- CsLi2Cl3 [Pbcn]: r2SCAN+rVV10 rms displacement of Cl along the a axis at 298 K 0.177 Å, r.m.s. amplitude of vibration of chlorine parallel to the b axis at 298 K 0.173 Å, rms displacement of Cl along c at 298 K 0.157 Å
- orthorhombic Ba1 Ge1 Ni1 [#62]: r2SCAN rms displacement of Ge along the a axis at 298 K 0.128 Å, r.m.s. amplitude of vibration of germanium parallel to the b axis at 298 K 0.086 Å, rms displacement of Ge along c at 298 K 0.104 Å
- monoclinic Er2 O5 Si1 [#14]: r2SCAN rms displacement of O along the a axis at 298 K 0.083 Å, r.m.s. amplitude of vibration of oxygen parallel to the b axis at 298 K 0.078 Å, rms displacement of O along c at 298 K 0.082 Å
- rhombohedral Cr1 Mn3 O6 [#148]: r2SCAN+U rms displacement of Mn along c at 298 K 0.067 Å, 298 K rms displacement ⟨u_⊥c²⟩^(1/2) of manganese atoms 0.067 Å, rms displacement of Cr along c at 298 K 0.057 Å, 298 K rms displacement ⟨u_⊥c²⟩^(1/2) of chromium atoms 0.054 Å, rms displacement of O along c at 298 K 0.070 Å, 298 K rms displacement ⟨u_⊥c²⟩^(1/2) of oxygen atoms 0.072 Å
- monoclinic Li3 O4 Sb1 [#13]: r2SCAN rms displacement of O along the a axis at 298 K 0.080 Å, r.m.s. amplitude of vibration of oxygen parallel to the b axis at 298 K 0.080 Å, rms displacement of O along c at 298 K 0.077 Å
- monoclinic Ba2 F6 O1 Sn1 [#9]: r2SCAN rms displacement of Ba along the a axis at 298 K 0.097 Å, r.m.s. amplitude of vibration of barium parallel to the b axis at 298 K 0.095 Å, rms displacement of Ba along c at 298 K 0.091 Å, rms displacement of Sn along the a axis at 298 K 0.080 Å, r.m.s. amplitude of vibration of tin parallel to the b axis at 298 K 0.082 Å, rms displacement of Sn along c at 298 K 0.068 Å
- orthorhombic Ca1 In2 Pt1 [#63]: r2SCAN rms displacement of Ca along the a axis at 298 K 0.106 Å, r.m.s. amplitude of vibration of calcium parallel to the b axis at 298 K 0.094 Å, rms displacement of Ca along c at 298 K 0.118 Å, rms displacement of Pt along the a axis at 298 K 0.085 Å, r.m.s. amplitude of vibration of platinum parallel to the b axis at 298 K 0.091 Å, rms displacement of Pt along c at 298 K 0.088 Å
- tetragonal Cu1 Ga3 La1 [#107]: r2SCAN rms displacement of La along c at 298 K 0.090 Å, 298 K rms displacement ⟨u_⊥c²⟩^(1/2) of lanthanum atoms 0.074 Å, rms displacement of Cu along c at 298 K 0.091 Å, 298 K rms displacement ⟨u_⊥c²⟩^(1/2) of copper atoms 0.095 Å, rms displacement of Ga along c at 298 K 0.090 Å, 298 K rms displacement ⟨u_⊥c²⟩^(1/2) of gallium atoms 0.093 Å
- rhombohedral Ca1 O6 Y2 Zr1 [#146]: r2SCAN rms displacement of O along c at 298 K 0.085 Å, 298 K rms displacement ⟨u_⊥c²⟩^(1/2) of oxygen atoms 0.078 Å
- rhombohedral Bi8 Se9 [#166]: r2SCAN+rVV10 rms displacement of Bi along c at 298 K 0.142 Å, 298 K rms displacement ⟨u_⊥c²⟩^(1/2) of bismuth atoms 0.112 Å, rms displacement of Se along c at 298 K 0.118 Å, 298 K rms displacement ⟨u_⊥c²⟩^(1/2) of selenium atoms 0.101 Å
- monoclinic Bi1 Cr1 O3 [#15]: r2SCAN+U rms displacement of Bi along the a axis at 298 K 0.075 Å, r.m.s. amplitude of vibration of bismuth parallel to the b axis at 298 K 0.075 Å, rms displacement of Bi along c at 298 K 0.076 Å, rms displacement of Cr along the a axis at 298 K 0.058 Å, r.m.s. amplitude of vibration of chromium parallel to the b axis at 298 K 0.058 Å, rms displacement of Cr along c at 298 K 0.057 Å
- hexagonal Cr1 S4 V1 [#187]: r2SCAN+rVV10 rms displacement of Cr along c at 298 K 0.090 Å, 298 K rms displacement ⟨u_⊥c²⟩^(1/2) of chromium atoms 0.070 Å, rms displacement of V along c at 298 K 0.098 Å, 298 K rms displacement ⟨u_⊥c²⟩^(1/2) of vanadium atoms 0.066 Å, rms displacement of S along c at 298 K 0.092 Å, 298 K rms displacement ⟨u_⊥c²⟩^(1/2) of sulfur atoms 0.081 Å